* non-crystalline In–Ga–Zn oxide with [In]:[Ga]:[Zn] = 2:1:1, In atom (neighbours O at 2.12, 2.18, 2.21 and 2.31 Å; H at 1.74 Å; nearest metal Ga at 3.02 Å; 1.74 Å from the defect) at an O vacancy holding one H (charge -1; as H on metal; the missing O was bonded to 2 In and 1 Ga; nearest metals Ga at 1.5 Å, In at 1.7 Å, In at 2.3 Å, Ga at 3.8 Å and In at 3.9 Å): LAK on r²SCAN geometries (remark: such values missed their lab check, which had only other elements; a learned potential made the glass; metals trap two of the electrons, and in HSE06 such forms are almost never as stable as charge +1) ¹¹⁵In NQCC (C_Q) -393 MHz, η (EFG) 0.32